At the r2SCAN50 level, ZrSn3S7Se [P3m1] (+2.25% shear strain between [11-20] and [1-100]) shows a calculated band gap E_g of 3.75 eV. According to vdW-DF3-opt1, Zn2F3I [Cm] has a CBM effective mass of 0.40 m₀. According to DFT (PBEsol), Mn2VO4 [C2/m] (remark: not the ground state) has a B_0 of 155 GPa. At the DFT (PBEsol) level, ordered In0.2Ga0.8P0.4Sb0.6 [#160] (external pressure of 1 GPa) shows a lowest ω_opt(Γ) (< 0 if imaginary) of 32.37 cm⁻¹. At the r2SCAN meta-GGA level, ScTiAu2 [Pmma] shows a density of electronic states g(E) within roughly 0.2 eV on either side of the Fermi level of 0.749 states/eV per atom, a near-E_F spin polarization of 20.97 % and a largest atomic spin magnetic moment of 0.605 μB. According to DFT-LDA, Ba3Al2MoO9 [#164] (external pressure of 6 GPa) has a volume per atom of 11.5 Å^3/atom. According to DFT (PBEsol), Sr2LuPO6 [#225] has an ε_s of 20.8. At the DFT (PBEsol) level, Ta2ZnC [#160] shows a calculated band gap E_g of 0.00 eV. At the r2SCAN meta-GGA level, Sr2Al3 [#43] (using the Ca2Al3 cell parameters) shows a resistivity ρ at 300 K of 110.3 micro-ohm cm. According to r2SCAN meta-GGA, AlNbO4 [P2/c] has an ε_s of 22.0. In experiments on AlNbO4 (C2/m), the static permittivity is 12 (ceramic, at microwave frequency). According to DFT (PBEsol), HfTeH2 [R3m] has a B_0 of 100 GPa. According to r2SCAN meta-GGA, Lu3GaAlN5 [#107] (using the Sc3GaAlN5 cell parameters) has a mean nearest-neighbour (NN) spacing of 2.099 angstrom and a mean bond length between the Lu site and its 6 nearest neighbours of 2.204 angstrom.